Simulation summary

1. CCoLa2Ni (space group P4/mmm, #123): r2SCAN K_0 89 GPa
2. Cu3Pt4Sb (space group I4/mmm, #139): r2SCAN main component V_zz of the EFG tensor at Sb -6.06 ×10²¹ V/m², antimony electric field gradient (EFG) asymmetry parameter 0.00, unsigned quadrupole coupling constant (QCC) of Sb 79.6 MHz, highest NQR transition frequency for Sb 23.9 MHz
3. BeCdSe2 (space group Pmn2_1, #31): r2SCAN shifted to the HSE06 gap a-axis refractive index at 589 nm 2.55, refractive index n_b at 589 nm 2.67, index of refraction along c at a wavelength of 589 nm 2.59
4. Ni3Sn2Zr2 (space group R3m, #160): r2SCAN shortest Zr–Ni bond length 2.61 Å, shortest Ni–Sn bond length 2.65 Å
5. TeY2 (space group Pnma, #62): r2SCAN+rVV10 yttrium 4d occupation number per atom 2.2, occupied Y 4d band centre relative to E_F -1.74 eV, tellurium 5s occupation number per atom 1.6, occupied Te 5s band centre relative to E_F -12.61 eV, tellurium 5p occupation number per atom 4.3, occupied Te 5p band centre relative to E_F -4.45 eV
6. Ag2Se3Si (space group Cc, #9): r2SCAN+rVV10 m_e* at 7° from c 0.18 m_0, electron effective mass along b 0.23 m_0, conduction-band effective mass 7° off the bc-plane normal 0.30 m_0
7. Co17Hf2 (space group R-3m, #166): r2SCAN Hf magnetic moment -0.40 μB
8. GaNbY (space group P4/nmm, #129): r2SCAN reflectivity (450 nm) 50 %, reflectivity (550 nm) 51 %, reflectivity (633 nm) 53 %, reflectivity (650 nm) 54 %
9. AgHf3Mo2 (space group P4/mmm, #123): r2SCAN DOS at the Fermi level 0.82 per eV per atom
10. As4CrFe3 (space group Pm, #6): r2SCAN DOS at the Fermi level 0.52 per eV per atom
11. GaPd2Sr2Zn (space group Ibam, #72): r2SCAN CIELAB lightness L* 83, colour parameter a* -2, CIELAB yellow-blue coordinate b* 11, chroma C* 11
12. LaRhBi (space group Pnma): r2SCAN main component V_zz of the EFG tensor at Bi 16.2 ×10²¹ V/m², bismuth electric field gradient (EFG) asymmetry parameter 0.03, unsigned quadrupole coupling constant (QCC) of Bi 165 MHz, highest NQR transition frequency for Bi 27.6 MHz
13. As4Ir3PdSr2 (space group P-4m2, #115): r2SCAN interband part of Im ε(ω) at a photon energy of 0.5 eV 60, interband part of Im ε(ω) at a photon energy of 0.75 eV 53, interband part of Im ε(ω) at a photon energy of 1 eV 25, interband part of Im ε(ω) at a photon energy of 1.25 eV 28, interband part of Im ε(ω) at a photon energy of 1.5 eV 20, interband part of Im ε(ω) at a photon energy of 2 eV 8.7
14. BaInO6Os (space group P312, #149): r2SCAN osmium 5d occupation number per atom 4.8, VBM-referenced center of mass of the occupied Os 5d partial DOS -6.25 eV, oxygen 2p occupation number per atom 4.9, VBM-referenced center of mass of the occupied O 2p partial DOS -3.57 eV
15. LaYTeS (space group R3m): r2SCAN+rVV10 ΔH_f -2.02 eV/atom
16. BGa3N4 (space group Cm, #8): GW (G0W0 from r2SCAN) computed energy gap 3.95 eV
17. Ca3Rh4Sn2 (space group C2/m, #12): r2SCAN interband part of Im ε(ω) at a photon energy of 0.5 eV 58, interband part of Im ε(ω) at a photon energy of 0.75 eV 28, interband part of Im ε(ω) at a photon energy of 1 eV 25, interband part of Im ε(ω) at a photon energy of 1.25 eV 21, interband part of Im ε(ω) at a photon energy of 1.5 eV 18, interband part of Im ε(ω) at a photon energy of 2 eV 14
18. As6F46Nd2Xe5 (space group C2/m, #12): r2SCAN+rVV10 m_h* (∥ b) 8.8 m_0
19. Ag2GdHoO4 (space group P-3m1, #164): r2SCAN net magnetic moment excluding Ho 4f moments 0.00 μB per formula unit
20. Zr6CuSb2 (space group P-62m): r2SCAN reflectivity (450 nm) 49 %, reflectivity (550 nm) 53 %, reflectivity (633 nm) 51 %, reflectivity (650 nm) 50 %
21. C14H15Br2NO (space group P-1, #2): r2SCAN+rVV10 mean Bader charge on carbon atoms 0.15 e, mean Bader charge on hydrogen atoms 0.04 e, mean Bader charge on oxygen atoms -1.26 e, mean Bader charge on nitrogen atoms -1.28 e, mean Bader charge on bromine atoms -0.09 e
22. CrSbSe2 (space group R-3m, #166): r2SCAN shortest Cr–Se bond length 2.51 Å, shortest Sb–Se bond length 2.83 Å
23. CuNi2Pt5Y2 (space group P4/mbm, #127): r2SCAN ρλ along the worst axis 22.8 ×10⁻¹⁶ Ω m², degree of spin polarization of the current -5 %
24. Co2NbGa (space group Fm-3m): r2SCAN computed energy gap 0.00 eV
25. Cu2ScSn2Zr (space group P3m1, #156): r2SCAN modulus of rigidity 64.3 GPa, Young's modulus E 159 GPa, Poisson ratio (ν) 0.24, calculated density 7.33 g cm⁻³, incompressibility K 99.0 GPa, universal elastic anisotropy (A_U) 0.16
26. SnY2Zn5 (space group Cmcm, #63): r2SCAN 400–700 nm absorption cross section per volume of a sphere in water in the small-particle limit 14 μm²/μm³, 700–1350 nm absorption cross section per volume of a sphere in water in the small-particle limit 5.0 μm²/μm³
27. Bi5Ga2In5 (space group C2/m, #12): r2SCAN+rVV10 N_5s(E_F) of In in states/(eV·In atom) 0.12, N_5p(E_F) of In in states/(eV·In atom) 0.25, N_4s(E_F) of Ga in states/(eV·Ga atom) 0.11, N_4p(E_F) of Ga in states/(eV·Ga atom) 0.29, N_6s(E_F) of Bi in states/(eV·Bi atom) 0.035, N_6p(E_F) of Bi in states/(eV·Bi atom) 0.42
28. AgCaCu2F8 (space group I-4, #82): r2SCAN shifted to the HSE06 gap n_⊥c (λ = 589 nm) 2.10, index of refraction along c at a wavelength of 589 nm 1.71
29. InMgO4V (space group C2/m, #12): HSE06 magnitude of the largest V magnetic moment within atomic spheres 1.58 μB
30. As2GeNi5 (space group Immm, #71): r2SCAN 400–700 nm absorption cross section per volume of a sphere in water in the small-particle limit 20 μm²/μm³, 700–1350 nm absorption cross section per volume of a sphere in water in the small-particle limit 4.8 μm²/μm³
31. ScTiNiSi2 (space group C2/m): r2SCAN average Bader volume of Sc 10.3 Å3, average Bader volume of Ti 11.6 Å3, average Bader volume of Ni 15.1 Å3, average Bader volume of Si 18.7 Å3
32. N7ScSi4Sr (space group P6_3mc, #186): r2SCAN shifted to the HSE06 gap threshold energy for direct absorption of 1 per micrometer 4.58 eV, computed energy difference ΔE (absorption onset minus band gap) 0.24 eV, threshold energy for direct absorption of 10 per micrometer 4.91 eV, direct-transition absorption coefficient α(589 nm) 0.00 per μm, limiting efficiency of a 0.5-micrometre-thick solar cell based on the direct absorption spectrum 0.0 %